Simulation summary

Cd₃MgTe₃S (space group Cm) by PET-MAD-S 1.6 (machine-learned potential) → bulk elastic modulus 42 GPa